Relaxed structures from a DFT study of the reaction AlMe2* → AlMe* + Me* (further dissociation; following AlMe3 → AlMe2* + Me*; the grafted Al is bonded to two O of the surface) on bare anatase TiO2(101)

They can include metastable forms and reference structures, such as a clean host or a free molecule. Learned potentials proposed many of the starting structures, and made any amorphous part.

A slab (AlC3H9O96Ti48), relaxed in r2SCAN+rVV10 with the first 36 atoms held:
157
Lattice="11.3252 0 0 0 10.2475 0 0 0 30" pbc="T T F"
O 3.773 1.525 6
O 7.548 1.525 6
O 11.323 1.525 6
O 1.886 6.649 6
O 5.661 6.649 6
O 9.436 6.649 6
O 1.886 3.627 6.66
O 5.661 3.627 6.66
O 9.436 3.627 6.66
O 3.773 8.751 6.66
O 7.548 8.751 6.66
O 11.323 8.751 6.66
Ti 3.774 3.12 6.878
Ti 7.549 3.12 6.878
Ti 11.324 3.12 6.878
Ti 1.886 8.243 6.878
Ti 5.661 8.243 6.878
Ti 9.436 8.243 6.878
Ti 3.773 0.345 7.408
Ti 7.548 0.345 7.408
Ti 11.323 0.345 7.408
O 3.773 5.083 7.402
O 7.548 5.083 7.402
O 11.324 5.083 7.402
Ti 1.885 5.469 7.408
Ti 5.66 5.469 7.408
Ti 9.435 5.469 7.408
O 1.886 10.207 7.402
O 5.661 10.207 7.402
O 9.436 10.207 7.402
O 3.774 2.171 8.378
O 7.549 2.171 8.378
O 11.324 2.171 8.378
O 1.886 7.295 8.378
O 5.661 7.295 8.378
O 9.436 7.295 8.378
O 1.886 5.044 9.452
O 5.661 5.046 9.456
O 9.437 5.043 9.451
O 3.776 10.16 9.461
O 7.547 10.16 9.461
O 11.324 10.162 9.452
Ti 3.782 1.64 10.311
Ti 7.54 1.638 10.311
Ti 11.324 1.672 10.319
Ti 1.893 6.808 10.304
Ti 5.662 6.793 10.324
Ti 9.431 6.808 10.304
O 1.886 2.069 10.366
O 5.661 2.068 10.371
O 9.435 2.069 10.367
O 3.772 7.191 10.38
O 7.55 7.191 10.38
O 11.324 7.19 10.376
O 3.774 3.566 10.94
O 7.548 3.567 10.94
O 11.324 3.562 10.941
O 1.884 8.688 10.945
O 9.438 8.687 10.945
Ti 1.897 3.932 10.977
Ti 5.661 3.945 10.994
Ti 9.423 3.932 10.975
O 5.661 8.687 10.953
Ti 11.324 9.075 10.993
Ti 3.778 9.066 11.056
Ti 7.544 9.064 11.06
O 3.772 0.619 11.845
O 7.55 0.618 11.847
O 11.324 0.613 11.846
O 1.898 5.74 11.845
O 9.424 5.74 11.844
O 5.661 5.74 11.856
O 1.881 3.541 12.959
O 5.662 3.544 12.956
O 9.441 3.541 12.959
O -0.001 8.657 12.964
O 3.774 8.663 12.989
O 7.549 8.663 12.989
Ti 1.898 5.365 13.739
Ti 9.428 5.365 13.737
Ti 3.795 0.135 13.813
Ti 7.526 0.137 13.814
Ti 11.324 0.189 13.806
O 1.885 0.578 13.848
O 9.437 0.578 13.848
Ti 5.663 5.324 13.811
O 5.661 0.572 13.853
O 3.767 5.679 13.924
O 7.556 5.678 13.924
O 11.324 5.712 13.853
O 3.776 2.087 14.4
O 7.546 2.087 14.399
Ti 1.905 2.427 14.439
Ti 9.415 2.427 14.438
O 1.885 7.205 14.424
O 5.662 7.193 14.439
O 9.438 7.205 14.423
O 11.324 2.051 14.468
Ti 5.659 2.466 14.469
Ti 11.324 7.59 14.489
Ti 3.782 7.561 14.668
Ti 7.541 7.561 14.669
O 1.82 4.247 15.36
O 5.66 4.216 15.359
O 9.503 4.247 15.36
O 3.785 9.4 15.382
O 7.537 9.399 15.382
O 11.323 9.356 15.358
O 1.991 1.996 16.409
O 5.662 1.963 16.414
O 9.331 1.995 16.409
O -0.001 7.101 16.427
O 3.773 7.167 16.483
O 7.552 7.167 16.484
Ti 1.975 3.889 17.181
Ti 9.347 3.889 17.18
Ti 5.662 3.811 17.367
O 3.757 4.132 17.445
O 7.566 4.132 17.443
Ti 3.8 8.833 17.405
Ti 7.522 8.832 17.407
Ti 11.324 8.96 17.365
O 1.894 9.33 17.395
O 9.428 9.329 17.396
O 5.661 9.315 17.453
O 11.324 4.115 17.605
Ti 1.946 0.981 17.875
Ti 5.661 1.033 17.925
Ti 9.376 0.981 17.875
O 1.866 5.646 18.049
O 9.456 5.646 18.047
Ti 11.324 6.203 17.954
O 11.323 0.515 18.082
O 3.766 0.571 18.172
O 7.556 0.57 18.173
O 5.661 5.617 18.156
Ti 3.777 6.045 18.435
Ti 7.545 6.043 18.436
O 1.602 2.568 18.845
O 5.662 2.643 18.785
O 9.72 2.568 18.844
O 11.324 7.777 18.81
O 3.768 7.802 18.902
O 7.55 7.8 18.904
Al 11.323 3.263 19.245
H 7.823 4.179 20.33
C 7.69 5.263 20.349
H 3.62 4.187 20.351
C 3.652 5.279 20.355
H 11.32 5.493 20.609
C 11.321 4.413 20.812
H 2.755 5.684 20.829
H 8.538 5.74 20.848
H 6.773 5.512 20.889
H 4.53 5.622 20.908
H 0.881 4.234 21.426
H 10.435 4.232 21.424

A slab (AlC3H9O96Ti48), relaxed in r2SCAN+rVV10 with the first 36 atoms held:
157
Lattice="11.3252 0 0 0 10.2475 0 0 0 30" pbc="T T F"
O 3.773 1.525 6
O 7.548 1.525 6
O 11.323 1.525 6
O 1.886 6.649 6
O 5.661 6.649 6
O 9.436 6.649 6
O 1.886 3.627 6.66
O 5.661 3.627 6.66
O 9.436 3.627 6.66
O 3.773 8.751 6.66
O 7.548 8.751 6.66
O 11.323 8.751 6.66
Ti 3.774 3.12 6.878
Ti 7.549 3.12 6.878
Ti 11.324 3.12 6.878
Ti 1.886 8.243 6.878
Ti 5.661 8.243 6.878
Ti 9.436 8.243 6.878
Ti 3.773 0.345 7.408
Ti 7.548 0.345 7.408
Ti 11.323 0.345 7.408
O 3.773 5.083 7.402
O 7.548 5.083 7.402
O 11.324 5.083 7.402
Ti 1.885 5.469 7.408
Ti 5.66 5.469 7.408
Ti 9.435 5.469 7.408
O 1.886 10.207 7.402
O 5.661 10.207 7.402
O 9.436 10.207 7.402
O 3.774 2.171 8.378
O 7.549 2.171 8.378
O 11.324 2.171 8.378
O 1.886 7.295 8.378
O 5.661 7.295 8.378
O 9.436 7.295 8.378
O 1.882 5.041 9.452
O 5.662 5.042 9.456
O 9.435 5.036 9.465
O -0.001 10.166 9.452
O 3.775 10.163 9.457
O 7.548 10.166 9.45
Ti 3.778 1.642 10.309
Ti 7.543 1.672 10.319
Ti 11.32 1.673 10.318
Ti 1.891 6.808 10.305
Ti 5.662 6.794 10.323
Ti 9.435 6.778 10.308
O 1.885 2.071 10.368
O 5.661 2.071 10.371
O 9.434 2.072 10.374
O -0.001 7.189 10.375
O 3.773 7.191 10.374
O 7.551 7.19 10.372
O 3.773 3.568 10.943
O 1.884 8.688 10.939
O 5.664 8.688 10.941
O 9.437 8.69 10.934
O 7.547 3.563 10.953
O 11.322 3.563 10.955
Ti 1.895 3.936 10.981
Ti 9.432 3.934 11.034
Ti 5.652 3.95 10.998
Ti 3.778 9.062 11.047
Ti 7.554 9.072 10.989
Ti 11.317 9.072 10.99
O 3.773 0.619 11.84
O 7.555 0.611 11.843
O 11.313 0.617 11.846
O 1.903 5.741 11.842
O 5.659 5.74 11.852
O 9.435 5.739 11.851
O 1.877 3.543 12.964
O 5.662 3.544 12.963
O 9.428 3.54 13.004
O 3.775 8.665 12.975
O 7.551 8.66 12.955
O 11.323 8.664 12.955
Ti 1.895 5.37 13.742
Ti 3.785 0.144 13.8
Ti 7.53 0.2 13.799
Ti 11.314 0.198 13.798
O 1.881 0.59 13.845
Ti 5.665 5.323 13.815
Ti 9.442 5.301 13.773
O 0.002 5.717 13.838
O 5.661 0.575 13.856
O 9.435 0.583 13.884
O 3.771 5.683 13.911
O 7.56 5.686 13.892
O 3.775 2.094 14.389
O 7.537 2.075 14.42
Ti 1.904 2.436 14.448
O 1.885 7.206 14.424
O 5.669 7.198 14.419
O 9.437 7.213 14.409
O 0 2.056 14.492
Ti 5.649 2.475 14.484
Ti 7.558 7.597 14.481
Ti 11.313 7.592 14.478
Ti 9.431 2.415 14.605
Ti 3.783 7.563 14.647
O 7.541 9.355 15.346
O 11.323 9.358 15.344
O 5.675 4.227 15.364
O 1.827 4.261 15.359
O 9.535 4.285 15.394
O 3.774 9.403 15.36
O 2.012 2.019 16.418
O 5.623 1.981 16.426
O 7.55 7.118 16.426
O 11.297 7.111 16.418
O 9.309 2.055 16.475
O 3.788 7.171 16.465
Ti 9.362 3.772 17.231
Ti 1.981 3.929 17.188
Ti 0.006 8.987 17.338
O 1.901 9.356 17.348
Ti 5.673 3.819 17.388
O 3.772 4.17 17.439
O 7.566 4.161 17.439
Ti 3.778 8.835 17.377
Ti 7.507 8.962 17.358
O 5.638 9.33 17.383
O 9.427 9.359 17.401
O 0.009 4.173 17.589
Ti 1.943 1.01 17.883
Ti 5.62 1.042 17.933
Ti 7.569 6.196 17.944
Ti 11.294 6.23 17.955
O 0.039 0.528 18.098
O 7.497 0.541 18.147
O 5.697 5.643 18.146
O 1.876 5.679 18.054
O 9.43 5.686 18.115
O 3.755 0.568 18.211
Ti 9.413 0.853 18.289
Ti 3.788 6.06 18.433
O 1.612 2.621 18.842
O 5.668 2.651 18.799
O 0.017 7.82 18.791
O 7.536 7.791 18.793
O 9.765 2.686 18.866
O 3.767 7.819 18.885
Al 0.036 3.362 19.259
C 9.38 0.274 20.294
H 3.628 4.191 20.342
H 9.09 9.468 20.349
C 3.719 5.28 20.351
H 0.291 5.624 20.556
H 10.361 0.405 20.758
H 8.643 0.89 20.814
C 0.038 4.578 20.775
H 4.642 5.569 20.862
H 2.868 5.726 20.871
H 10.385 4.595 21.262
H 0.779 4.266 21.516

A slab (AlC3H9O96Ti48), relaxed in r2SCAN+rVV10 with the first 36 atoms held:
157
Lattice="11.3252 0 0 0 10.2475 0 0 0 30" pbc="T T F"
O 3.773 1.525 6
O 7.548 1.525 6
O 11.323 1.525 6
O 1.886 6.649 6
O 5.661 6.649 6
O 9.436 6.649 6
O 1.886 3.627 6.66
O 5.661 3.627 6.66
O 9.436 3.627 6.66
O 3.773 8.751 6.66
O 7.548 8.751 6.66
O 11.323 8.751 6.66
Ti 3.774 3.12 6.878
Ti 7.549 3.12 6.878
Ti 11.324 3.12 6.878
Ti 1.886 8.243 6.878
Ti 5.661 8.243 6.878
Ti 9.436 8.243 6.878
Ti 3.773 0.345 7.408
Ti 7.548 0.345 7.408
Ti 11.323 0.345 7.408
O 3.773 5.083 7.402
O 7.548 5.083 7.402
O 11.324 5.083 7.402
Ti 1.885 5.469 7.408
Ti 5.66 5.469 7.408
Ti 9.435 5.469 7.408
O 1.886 10.207 7.402
O 5.661 10.207 7.402
O 9.436 10.207 7.402
O 3.774 2.171 8.378
O 7.549 2.171 8.378
O 11.324 2.171 8.378
O 1.886 7.295 8.378
O 5.661 7.295 8.378
O 9.436 7.295 8.378
O 1.882 5.041 9.452
O 5.662 5.042 9.455
O 9.435 5.036 9.465
O -0.001 10.166 9.452
O 3.775 10.162 9.457
O 7.549 10.166 9.451
Ti 3.779 1.643 10.31
Ti 7.544 1.672 10.319
Ti 11.319 1.673 10.318
Ti 1.892 6.809 10.304
Ti 5.663 6.793 10.322
Ti 9.437 6.778 10.308
O 1.885 2.071 10.368
O 5.662 2.071 10.37
O 9.434 2.072 10.374
O -0.001 7.188 10.374
O 3.774 7.191 10.374
O 7.552 7.19 10.37
O 3.773 3.567 10.944
O 1.884 8.687 10.94
O 5.665 8.688 10.942
O 9.438 8.69 10.932
O 7.547 3.562 10.953
O 11.322 3.562 10.955
Ti 1.894 3.935 10.98
Ti 9.432 3.934 11.034
Ti 5.653 3.951 10.998
Ti 3.777 9.063 11.046
Ti 7.553 9.071 10.99
Ti 11.317 9.072 10.991
O 3.773 0.619 11.84
O 7.557 0.611 11.843
O 11.313 0.616 11.846
O 1.904 5.74 11.841
O 5.658 5.74 11.852
O 9.435 5.738 11.852
O 1.876 3.543 12.963
O 5.662 3.544 12.963
O 9.429 3.538 13.004
O -0.001 8.664 12.956
O 3.776 8.665 12.976
O 7.552 8.659 12.956
Ti 1.898 5.37 13.74
Ti 3.785 0.142 13.801
Ti 7.531 0.2 13.799
Ti 11.315 0.198 13.798
O 1.881 0.59 13.844
Ti 5.668 5.322 13.815
Ti 9.444 5.301 13.774
O 0.004 5.716 13.838
O 5.661 0.574 13.858
O 9.435 0.583 13.884
O 3.772 5.684 13.91
O 7.561 5.684 13.893
O 3.775 2.094 14.39
O 7.537 2.074 14.42
Ti 1.904 2.435 14.447
O 1.886 7.206 14.423
O 5.67 7.198 14.418
O 9.438 7.211 14.411
O 0.001 2.055 14.493
Ti 5.648 2.475 14.484
Ti 7.559 7.597 14.481
Ti 11.314 7.591 14.478
Ti 9.431 2.414 14.603
Ti 3.784 7.561 14.647
O 0.002 9.357 15.344
O 7.54 9.354 15.346
O 5.674 4.227 15.364
O 1.832 4.261 15.357
O 9.534 4.285 15.394
O 3.774 9.403 15.361
O 2.014 2.019 16.419
O 5.621 1.981 16.426
O 7.55 7.116 16.426
O 11.3 7.111 16.418
O 9.31 2.054 16.476
O 3.79 7.17 16.464
Ti 9.363 3.772 17.231
Ti 1.982 3.928 17.184
Ti 0.007 8.984 17.337
Ti 5.673 3.817 17.389
O 3.773 4.17 17.439
O 7.567 4.16 17.438
Ti 3.777 8.832 17.377
Ti 7.507 8.96 17.359
O 5.637 9.326 17.384
O 1.902 9.356 17.35
O 9.429 9.355 17.4
O 0.012 4.171 17.582
Ti 1.943 1.01 17.885
Ti 5.62 1.04 17.932
Ti 7.57 6.194 17.944
Ti 11.296 6.229 17.956
O 0.039 0.527 18.093
O 7.498 0.538 18.141
O 5.698 5.642 18.146
O 1.879 5.679 18.05
O 9.432 5.684 18.113
O 3.756 0.568 18.21
Ti 9.416 0.854 18.276
Ti 3.789 6.055 18.434
O 1.61 2.621 18.845
O 5.671 2.647 18.799
O 0.016 7.819 18.791
O 7.542 7.789 18.794
O 9.768 2.688 18.866
O 3.764 7.815 18.886
Al 0.037 3.368 19.255
C 9.38 0.277 20.282
H 3.669 4.177 20.337
H 9.163 9.453 20.331
C 3.723 5.268 20.351
H 0.382 5.633 20.531
C 0.023 4.618 20.747
H 10.341 0.475 20.764
H 8.592 0.838 20.789
H 4.631 5.586 20.871
H 2.854 5.682 20.868
H 10.342 4.722 21.16
H 0.68 4.266 21.547
